[r2SCAN+rVV10] NbS2 (C2/m): density ρ = 4.46 g/cm^3, formation energy with respect to competing phases = 38 meV per atom, E_coh = 5.47 eV per atom, D(EF) = 0.41 per eV per atom; vs observed: NbS2 (phase not stated): density 4.6 g/cm³, cohesive energy 5.68 eV per atom
[r2SCAN+U] Li2FeF4 (I4/mmm, tetragonal): density ρ = 3.34 g/cm^3, formation energy with respect to competing phases = 69 meV per atom
[r2SCAN+rVV10] InSbO4 (indium antimonate) (Cmmm, orthorhombic): density ρ = 6.81 g/cm^3, formation energy with respect to competing phases = 24 meV per atom, E_coh = 4.57 eV per atom; vs observed: InSbO4 (monoclinic): density 6.89 g/cm³
[r2SCAN] Sr2Pb3Si3O11 (P-6, hexagonal): density ρ = 5.76 g/cm^3, formation energy with respect to competing phases = -6 meV per atom, E_coh = 5.64 eV per atom
[r2SCAN+rVV10] TlGeO3 (Pm-3m, cubic): density ρ = 9.87 g/cm^3, formation energy with respect to competing phases = 278 meV per atom, E_coh = 4.16 eV per atom, D(EF) = 0.27 per eV per atom
[r2SCAN] Ti4Be5Si3 (Pm, monoclinic): density ρ = 3.70 g/cm^3, formation energy with respect to competing phases = 33 meV per atom, E_coh = 4.81 eV per atom, D(EF) = 0.44 per eV per atom
[r2SCAN] K3BaMn6Ga2As8 (P-3m1, trigonal): density ρ = 4.52 g/cm^3, formation energy with respect to competing phases = 45 meV per atom, E_coh = 3.29 eV per atom, D(EF) = 0.09 per eV per atom
[r2SCAN+rVV10] AcOI (P4/nmm): density ρ = 7.35 g/cm^3, formation energy with respect to competing phases = -191 meV per atom, E_coh = 5.82 eV per atom